crystal; symmetry; functional; result
tetragonal Au3CoPd12; P4/mmm, tetragonal; DFT (r2SCAN); "average Co Bader charge 0.62 e; average Pd Bader charge -0.01 e; average Au Bader charge -0.16 e"
hexagonal LuPdSn; P-62m, hexagonal; DFT (r2SCAN); "average Lu Bader charge 1.65 e; average Pd Bader charge -1.37 e; average Sn Bader charge -0.28 e"
tetragonal ordered Ba0.8Sr0.2Mg; P4/mmm, tetragonal; DFT (r2SCAN); "average Ba Bader charge 0.90 e; average Sr Bader charge 1.13 e; average Mg Bader charge -0.95 e"
NdNi2Al3; P6/mmm; DFT (r2SCAN); "average Nd Bader charge 1.43 e; average Ni Bader charge -2.00 e; average Al Bader charge 0.85 e"
orthorhombic RhSb2Sr3; Pnma, orthorhombic; r²SCAN+rVV10; "average Sr Bader charge 1.35 e; average Rh Bader charge -1.08 e; average Sb Bader charge -1.48 e"
hexagonal NiPY; P-6m2, hexagonal; DFT (r2SCAN); "average Y Bader charge 1.77 e; average Ni Bader charge -0.50 e; average P Bader charge -1.27 e"
hexagonal CaGa4Mg; P-6m2, hexagonal; DFT (r2SCAN); "average Ca Bader charge 1.31 e; average Mg Bader charge 1.57 e; average Ga Bader charge -0.72 e"
monoclinic GaIr2Mg8; C2/m, monoclinic; DFT (r2SCAN); "average Mg Bader charge 1.48 e; average Ir Bader charge -4.52 e; average Ga Bader charge -2.81 e"
tetragonal AuCrTi2; P4/mmm, tetragonal; DFT (r2SCAN); "average Ti Bader charge 1.14 e; average Cr Bader charge -0.85 e; average Au Bader charge -1.44 e"
monoclinic ordered Sc3As0.5P1.5; P21/m, monoclinic; DFT (r2SCAN); "average Sc Bader charge 1.44 e; average As Bader charge -2.04 e; average P Bader charge -2.19 e"
monoclinic Ag2CaF8; C2/c, monoclinic; DFT (r2SCAN); "average Ag Bader charge 1.54 e; average Ca Bader charge 1.72 e; average F Bader charge -0.60 e"
orthorhombic Al4CaNi2Sc; Amm2, orthorhombic; DFT (r2SCAN); "average Ca Bader charge 1.30 e; average Sc Bader charge 1.53 e; average Ni Bader charge -3.10 e; average Al Bader charge 0.84 e"
rhombohedral In11Rb8; R-3c, rhombohedral; DFT (r2SCAN); "average Rb Bader charge 0.71 e; average In Bader charge -0.51 e"
Cu6Zn6In; Immm; DFT (r2SCAN); "average Cu Bader charge -0.21 e; average Zn Bader charge 0.14 e; average In Bader charge 0.42 e"
orthorhombic B4Ru5Ti2; Pbam, orthorhombic; DFT (r2SCAN); "average Ti Bader charge 1.51 e; average Ru Bader charge -0.36 e; average B Bader charge -0.30 e"
Ni3Cu3In2; Pmmm; DFT (r2SCAN); "average Ni Bader charge -0.22 e; average Cu Bader charge -0.09 e; average In Bader charge 0.46 e"
Mg2NiSn2; I41/amd; DFT (r2SCAN); "average Mg Bader charge 1.50 e; average Ni Bader charge -1.15 e; average Sn Bader charge -0.92 e"
orthorhombic Ge2La3Pd4Si2; Immm, orthorhombic; DFT (r2SCAN); "average La Bader charge 1.60 e; average Pd Bader charge -0.84 e; average Ge Bader charge -0.16 e; average Si Bader charge -0.56 e"
tetragonal Al2B8Ba4Br3NaO18; P42nm, tetragonal; DFT (r2SCAN); "average Na Bader charge 0.90 e; average Ba Bader charge 1.65 e; average Al Bader charge 2.58 e; average B Bader charge 2.42 e; average O Bader charge -1.65 e; average Br Bader charge -0.77 e"
hexagonal Ir2S6Ta9; P-62m, hexagonal; DFT (r2SCAN); "average Ir Bader charge -2.16 e; average Ta Bader charge 1.28 e; average S Bader charge -1.20 e"
monoclinic AgNb2O6; P21/c, monoclinic; DFT (r2SCAN); "average Ag Bader charge 1.09 e; average Nb Bader charge 2.88 e; average O Bader charge -1.14 e"
monoclinic Ag5Cu3HO16P4; C2/c, monoclinic; r²SCAN+U; "average Ag Bader charge 0.72 e; average Cu Bader charge 1.31 e; average H Bader charge 0.67 e; average P Bader charge 3.86 e; average O Bader charge -1.48 e"
LaAg3Se3; R-3; r²SCAN+rVV10; "average Ag Bader charge 0.27 e; average La Bader charge 1.79 e; average Se Bader charge -0.87 e"
cubic Al3ClLi4O12Si3; P-43n, cubic; DFT (r2SCAN); "average Li Bader charge 0.91 e; average Al Bader charge 2.57 e; average Si Bader charge 3.33 e; average O Bader charge -1.70 e; average Cl Bader charge -0.90 e"